Simulation summary

r²SCAN gives orthorhombic Pt3Si (unit cell chosen so that c < a < b) a length of lattice vector a of 5.658 Å, a lattice constant b of 7.571 Å and a c-axis lattice parameter of 5.543 Å.
LDA on r2SCAN+rVV10 geometries predicts that the 8-cation-layer α-Al2O3(01-12) slab (corundum, R-3c) in vacuum (orientation given for a 4.8 × 4.8 × 13.0 Å bulk cell, each surface carrying 2 adsorbed HF per 24 Å²) (remark: not checked against measurements; sensitive to the arrangement of H) has an absolute vacuum-level difference between the two surfaces of 0.00 eV.
LDA on r2SCAN+rVV10 geometries predicts that an Mg_Hf–V_O pair at the 180° domain wall lying in the (010) plane of the polar o-phase (Pca2₁) of Hf0.5Zr0.5O2 (opposite sign of tetragonal distortion in the two domains, no polar-layer offset, local Pbca structure, cations layered along [001], defect of charge 0 at fractional coordinates (0, 0, 0) and (0.25, -0.25, 0.25) of the paraelectric parent, 3-coordinated oxygen site, wall area 53 Å² per defect, oxygen crosses the cation plane as the wall moves) (remark: not checked against measurements) has a barrier to the wall stepping through the defect in the more favorable direction of 0.885 eV, a domain-wall step barrier through the defect, harder direction of 0.983 eV, a highest overall energy barrier for domain-wall motion past the defect in the easier direction of 0.950 eV, an overall energy barrier for the domain wall to pass the defect, harder direction of 0.983 eV and a clean-wall barrier for an equal wall area of 0.766 eV.
RPBE//rev-vdW-DF2 gives the decomposition of surface-bound CHCCH to surface-bound CHC and CH on silicon-terminated CoSi2(111) (remark: not checked against measurements) a reaction energy for separately adsorbed reactants and products of 1.02 eV.